{"formula": "Cs3CaSn2F9", "sg": "P-3m1", "xc": "HSE06", "calculated Eg [eV]": 4.1}
{"formula": "Cr2Ni13", "sg": "P-1", "xc": "r2SCAN", "saturation magnetisation μ_0M_s [T]": 0.49, "spin polarisation at the Fermi level [%]": -53}
{"formula": "Sr2Cu3Al6", "sg": "P-62m", "xc": "r2SCAN", "interband imaginary permittivity ε″ at 0.5 eV": 53, "interband imaginary permittivity ε″ at 0.75 eV": 76, "interband imaginary permittivity ε″ at 1 eV": 67, "interband imaginary permittivity ε″ at 1.25 eV": 36, "interband imaginary permittivity ε″ at 1.5 eV": 21, "interband imaginary permittivity ε″ at 2 eV": 17}
{"formula": "YbNi2H6", "sg": "P6/mmm", "xc": "r2SCAN", "average Bader volume of Yb [Å3]": 14.9, "average Bader volume of Ni [Å3]": 11.6, "average Bader volume of H [Å3]": 5.0}
{"formula": "C22H16Cl2N6O4", "sg": "P-1", "xc": "r2SCAN+rVV10", "average volume per atom [A^3/atom]": 10}
{"formula": "Tl2BiGaI6", "sg": "R3", "xc": "r2SCAN+rVV10", "average volume per atom [A^3/atom]": 43}
{"formula": "orthorhombic Tb2TiO5", "xc": "r2SCAN", "Tb 5d PDOS per atom integrated over occupied states": 1.2, "centroid of the occupied Tb 5d PDOS (E_VBM = 0) [eV]": -2.38, "Ti 3d PDOS per atom integrated over occupied states": 2.0, "centroid of the occupied Ti 3d PDOS (E_VBM = 0) [eV]": -2.95, "O 2p PDOS per atom integrated over occupied states": 4.9, "centroid of the occupied O 2p PDOS (E_VBM = 0) [eV]": -1.87}
{"formula": "Tl2CdNp3O12", "sg": "C2/m", "xc": "HSE06", "calculated Eg [eV]": 2.9}
{"formula": "V5Co", "sg": "Cmmm", "xc": "r2SCAN", "plasma energy [eV]": 4.88, "Fermi velocity vF (rms) [×10⁵ m/s]": 3.58, "figure of merit ρ0λ [×10⁻¹⁶ Ω m²]": 8.18, "plasma frequency along the direction where it is lowest [eV]": 3.82, "highest plasma frequency ωp in any direction [eV]": 5.60, "resistivity scaling figure of merit ρλ for the best axis [×10⁻¹⁶ Ω m²]": 6.10}
{"formula": "CaMg2In2", "sg": "I4/mmm", "xc": "r2SCAN", "ratio of absorption cross-section to particle volume for a small sphere suspended in water at wavelengths of 400 to 700 nm [μm²/μm³]": 18, "ratio of absorption cross-section to particle volume for a small sphere suspended in water at wavelengths of 700 to 1350 nm [μm²/μm³]": 5.4}
{"formula": "CaMg5Ag6", "sg": "Immm", "xc": "r2SCAN", "interband imaginary permittivity ε″ at 0.5 eV": 110, "interband imaginary permittivity ε″ at 0.75 eV": 56, "interband imaginary permittivity ε″ at 1 eV": 33, "interband imaginary permittivity ε″ at 1.25 eV": 28, "interband imaginary permittivity ε″ at 1.5 eV": 22, "interband imaginary permittivity ε″ at 2 eV": 8.7}
{"formula": "Tl3Y2PuSe6", "sg": "C2/m", "xc": "HSE06", "calculated direct band gap [eV]": 2.16}
{"formula": "Hf2Zr3In3", "sg": "Immm", "xc": "r2SCAN", "elastic constant C11 [GPa]": 138, "elastic constant C12 [GPa]": 99.4, "elastic constant C13 [GPa]": 81.6, "elastic constant C22 [GPa]": 160, "elastic constant C23 [GPa]": 59.3, "elastic constant C33 [GPa]": 165}
{"formula": "C12H20CoN2O12", "sg": "P-1", "xc": "r2SCAN+U+rVV10", "energy above hull (E_hull) [meV atom⁻¹]": 198, "density ρ [g/cm3]": 1.82}
{"formula": "CaZnGe", "sg": "P63/mmc", "xc": "r2SCAN", "average Bader volume of Ca [Å3]": 14.7, "average Bader volume of Zn [Å3]": 20.5, "average Bader volume of Ge [Å3]": 30.5}
{"formula": "KLiAgI3", "sg": "P21/m", "xc": "r2SCAN+rVV10", "average Bader charge of K [e]": 0.83, "average Bader charge of Li [e]": 0.89, "average Bader charge of Ag [e]": 0.38, "average Bader charge of I [e]": -0.70}